First-principles data

Compound	Symmetry	Case	Functional	Remark	Result
InGaZnO₄	P2/m, #10	O self-interstitial next to Al on the Zn site (Oᵢ–Al_{Zn}), Ga and Zn ordered in rows, charge 0, spin 1/2, about C1 symmetry, nucleus: O with 2 Ga at 1.83 to 1.88 Å and 2 Zn at 2.05 to 2.25 Å, 2.49 Å from the atom with the most spin	PBEsol on HSE06 geometries	this charge is never the stable one	a_iso(¹⁷O) -20.8 MHz; b(¹⁷O) in A∥ = a + 2b -5.46 MHz; ¹⁷O nuclear quadrupole coupling e²Qq/h 3.99 MHz; N↑ − N↓ in the atom's Voronoi cell 0.033 electrons
bare Cu(111)	-	full inhibitor layer of pivalic acid (bound by tBuCOOH → C5H9O2* + ½ H2), 1.48 nm² cell, 3.4 molecules per nm²	optB88-vdW//r²SCAN+rVV10	r2SCAN+rVV10 missed its lab check on layers' densities and losses	mean ΔEr per molecule -0.89 eV; re-adsorption reaction energy of the least strongly bound molecule -0.83 eV
Y₅Pd₂In₄	Pbam, #55	r2SCAN cell and atomic positions, with b > a > c	r²SCAN + Boltzmann transport with a constant relaxation time	this method missed its lab check on Hall coefficients for a constant mean free path; a component's sign depends on the scattering that is assumed; so anisotropic that a polycrystal's value can lie far from the mean	ordinary low-field Hall coefficient RH for B ∥ a at 295 K (negative for electrons) -3.99 ×10⁻¹⁰ m³/C; ordinary RH at 295 K (H ∥ b, low-field limit, negative if electron-like) 1.93 ×10⁻¹⁰ m³/C; low-field ordinary Hall coefficient RH at 295 K for B ∥ c 2.01 ×10⁻¹⁰ m³/C; ordinary RH at 295 K (low-field limit, directional average, negative if electron-like) -0.016 ×10⁻¹⁰ m³/C
N₂O on hydroxylated wz-ZnO(101̄0) (3.0 terminal OH, 3.0 bridging OH, 3.0 H₂O per nm²)	-	adsorbed without dissociation, 0.75/nm²	r²SCAN+rVV10	-	net atoms-in-molecules (Bader) charge on the adsorbate -0.02 e; vacuum level shift ΔE_vac due to adsorption -0.02 eV
amorphous HfO₂ surface bearing 6.7 OH groups per nm²	-	reaction O-H* + HfCp(NMe2)3 → O-Hf(C5H5)(NMe2)2* + HNMe2 (HfCp(NMe2)3 = (cyclopentadienyl)tris(dimethylamido)hafnium) at a full inhibitor layer of butyltrihydroxysilane (bound by Si(nBu)(OH)3 + OH* → SiC4H11O3* + H2O; 4.2 per nm²), 1.19 nm² supercell, gas pressure 10 Pa	transition-state theory on rev-vdW-DF2//r²SCAN+rVV10	not checked against measurements; from a constrained structure, not a true saddle; one patch of a glass that a learned potential made; the reference layer relaxed to a lower form; with estimated vibrations	log10 of the surface reaction rate constant relative to the adsorbed state, k in s⁻¹, T = 250 °C -61.4
Co(CH3CH(CH3)NCHCNCH(CH3)CH3) adsorbed on Co/Si-terminated CoSi(100) precovered with 12.8 Si per nm²	-	slab cell with a surface area of 1.56 nm²	r²SCAN+rVV10//rev-vdW-DF2	the same calculation in rev-vdW-DF2 missed its lab check on clean surfaces; the slab's lower magnetic state isn't used	formation energy w.r.t. Co(s) + CH₄(g) + NH₃(g) + H₂(g) 7.15 eV
reaction intermediate for Si–O bond cleavage by HF₂⁻ in the SiO₂ cluster model Si(OH)₃-OSi(OH)₃ in aqueous solution	-	no further explicit waters, etchant at 1 mol/L, associative path; at this point: adduct	ωB97M-V/SMD//B3LYP-D4	-	Si-O WBO (bond to leaving group) 0.56; q_IAO(central Si) 1.93 e; IAO partial charge of the leaving oxygen atom -1.05 e; Wiberg bond index (WBI) for the new Si-F bond 0.48
reaction cyclo[C(CH2CH3)(Si)CHCHCHCH]* → (EtCp)* + Si* on Ni-terminated δ-Ni2Si(100) (axes b < a < c)	-	-	rev-vdW-DF2	-	C-Si bond length in the transition state (breaking bond) 2.94 Å; transition-state imaginary-mode wavenumber with immobile slab atoms, sign dropped 92 cm-1; net adsorbate charge at the transition state from Bader analysis -0.01 e; ZPE correction to the forward barrier -0.04 eV